Computed values

compound & symmetry & system & theory & result \\
\hline
BaSm2Se4 & Pnma & - & HSE06 hybrid DFT & electronic part of the relative permittivity (εel) 6.11; optical index n 2.47; birefringence δ 0.072; reflectance in the transparent region below the gap 0.180; electronic contribution to the polarizability 31.3 Å³ per formula unit \\
tetragonal AgInGeS4 & No. 82 & temperature: 300 K & r²SCAN+rVV10 & ω at 50% κph accumulation (100 nm grains) 35 1/cm; ω at 90% κph accumulation (100 nm grains) 81 1/cm \\
InSbS & C2/m & holes & HSE06 + SOC & thermoelectric power (TEP) at 900 K with doping of 1e+18 per cubic centimetre 620 μV K⁻¹; thermoelectric power (TEP) at 900 K with doping of 1e+19 per cubic centimetre 422 μV K⁻¹; thermoelectric power (TEP) at 900 K with doping of 1e+20 per cubic centimetre 231 μV K⁻¹; thermoelectric power (TEP) at 900 K with doping of 1e+21 per cubic centimetre 86 μV K⁻¹ \\
rhombohedral ordered Mg0.8Zn0.2Se & No. 160 & conduction electrons & HSE06 + SOC & largest ratio of power factor to scattering time at 300 K 1.8 ×10¹⁰ W/(m K² s); largest ratio of power factor to scattering time at 600 K 4.9 ×10¹⁰ W/(m K² s); largest ratio of power factor to scattering time at 900 K 8.2 ×10¹⁰ W/(m K² s) \\